Compound, Case, Functional, Remark, Result
"In-Ga-Zn oxide (amorphous, 1:1:2 metal atomic ratio)", "O atom (bonded to 1 Ga and 2 Zn; 3.12 Å from the defect) at an O vacancy holding one H (charge +1; as H on metal; the missing O was bonded to 1 In, 1 Ga and 2 Zn; nearest metals Zn at 1.6 Å, In at 2.0 Å, Ga at 2.5 Å, Zn at 3.1 Å and Zn at 3.3 Å)", DFT-r2SCAN, such values missed their lab check; a learned potential made the glass; includes a lasting rearrangement of the glass, electric quadrupole coupling constant C_Q of the O-17 nucleus 6.00 MHz; EFG tensor asymmetry 0.14
amorphous InGaZnO4 of low density (5.53 g/cm³), "O atom (bonded to 1 In, 2 Ga and 1 Zn; 3.94 Å from the defect) at an O vacancy (charge +2; the missing O was bonded to 2 In and 1 Zn; nearest metals In at 2.2 Å, In at 2.4 Å, Zn at 2.6 Å, Zn at 3.7 Å and Zn at 3.7 Å)", HSE06 on r2SCAN geometries, such values missed their lab check; a learned potential made the glass, electric quadrupole coupling constant C_Q of the O-17 nucleus 4.18 MHz
"In-Ga-Zn oxide (amorphous, 2:1:1 metal atomic ratio)", "O atom (bonded to 2 In and 1 Ga at 1.91 to 2.09 Å), pristine, quenched model 1", r2SCAN with semicore states, such values missed their lab check; a learned potential made the glass, electric quadrupole coupling constant C_Q of the O-17 nucleus 4.45 MHz
"In-Ga-Zn oxide (amorphous, 3:1:1 metal atomic ratio)", "O atom (bonded to 3 In and 1 Ga; 2.59 Å from the defect) at an O vacancy holding one H (charge -1; as H on metal; the missing O was bonded to 3 In and 1 Ga; nearest metals Ga at 1.4 Å, In at 2.0 Å, In at 2.5 Å, In at 3.6 Å and Ga at 3.9 Å)", HSE06 on r2SCAN geometries, "such values missed their lab check; a learned potential made the glass; metals trap two of the electrons, and in HSE06 such forms are almost never as stable as charge +1", electric quadrupole coupling constant C_Q of the O-17 nucleus 2.93 MHz
"In-Ga-Zn oxide (amorphous, 1:2:1 metal atomic ratio)", "O atom (bonded to 2 In and 1 Ga at 1.85 to 2.11 Å), pristine, quenched model 1", HSE06 on r2SCAN geometries, such values missed their lab check; a learned potential made the glass, electric quadrupole coupling constant C_Q of the O-17 nucleus -4.43 MHz
"In-Ga-Zn oxide (amorphous, 5:1:6 metal atomic ratio)", "O atom (bonded to 2 In and 1 Ga; 2.72 Å from the defect) at interstitial H (charge -1; as H on metal; nearest metals Zn at 1.9 Å, In at 2.0 Å, In at 2.2 Å, Zn at 3.2 Å and Ga at 3.3 Å)", HSE06 on r2SCAN geometries, such values missed their lab check; a learned potential made the glass; usually not the lowest form at this charge, electric quadrupole coupling constant C_Q of the O-17 nucleus 5.30 MHz